| Formula | Symmetry | Theory | Result |
|---|---|---|---|
| O₇RuTi₂ | P4₂/mnm | r²SCAN+rVV10 | atomic volume 11.1 Å³ per atom |
| GeMn₃Si₂Ti₃ | P6̄2m | PBEsol | total magnetic moment per atom 0.00 μ_B/atom |